Calculated properties

* Al2 Eu1 Pt2 (space group I4/mmm, tetragonal): the free ion's multiplets effective magnetic moment of the free f ion at room temperature 7.9 μB